DFT results

Formula; Symmetry; Method; Result
elpasolite caesium silver antimony chloride; -; HSEsol; net magnetic moment 0.0 μB/atom
NbV₂O₆; No. 7; r2SCAN+U; net magnetic moment 0.3 μB/atom
K2ZnSb2Te5; P21/m; HSEsol; "theoretical least direct gap 1.22 eV; theoretical band gap with spin-orbit coupling 0.96 eV; density 5.05 g/cm³; energy above competing phases 9 meV/atom"
Sr₃O₂(SO₄); No. 2; r2SCAN meta-GGA; volume 16 Å³/atom
Rb₂CuPd₂S₄; No. 69; r2SCAN+rVV10; formation energy -0.8 eV/atom
CsCuPoTe₃; No. 19; r2SCAN+rVV10; net magnetic moment 0.0 μB/atom
RuV2O6; P-1; r2SCAN+U; volume 12 Å³/atom
Y₄CoSi₂; No. 147; r2SCAN meta-GGA; volume 23 Å³/atom